We ran PET-OMat-S (machine-learned potential) on cubic AlCuAgIr in F-43m, #216 (using the IrPdCuAl cell parameters) and found that its lowest optical-branch frequency at the BZ center (negative for an imaginary mode) is 143.6 1/cm.

We ran HSE06 on trigonal Al3NPAs in P3m1, #156 (-0.5% (11-20) biaxial strain) and found that its average volume per atom is 17.4 Å^3/atom.

We ran HISS on rhombohedral GaCdAsS in R3m, #160 and found that its calculated smallest valence-to-conduction band gap at the same k-point is 1.881 eV and its direction-averaged hole mass mh (harmonic mean) is 0.194 m_0.

When orthorhombic NiFeMn2 in Pmm2, #25 is calculated with MACE-MPA-0 (machine-learned potential), the lowest optical-branch frequency at the BZ center (negative for an imaginary mode) is 123.4 1/cm.